First-principles data

Co native oxide surface model: wurtzite CoO(0001), 5.7 OH/nm², all bridging, trimethoxy(propyl)silane adsorbed, in-plane cell area 1.40 nm² / r2SCAN+rVV10 (remark: not checked against measurements; includes a rearrangement of the surface) / molecular adsorption energy (negative if bound) -1.51 eV
bare TiN(100) slab, reaction [C9H15N2]* + Ru(tmm)(CO)3 → [C9H15N2]Ru(tmm)(CO)2* + CO (Ru(tmm)(CO)3 = tricarbonyl(trimethylenemethane)ruthenium) at a full inhibitor layer of 1,3-diisopropylimidazol-2-ylidene (bound by IiPr → C9H15N2* + ½ H2; 1.7 per nm²), in-plane cell area 1.78 nm² / optB88-vdW//r2SCAN+rVV10 (remark: not checked against measurements; from a constrained structure, not a true saddle; its electronic state is in doubt) / transition-state energy (relative to the separated reactants) 3.63 eV / activation barrier (from the adsorbed state) 4.61 eV